compound  symmetry  method  average volume per atom [Å^3/atom]
rhombohedral Rb₃AsF₆  R3  r2SCAN  19.6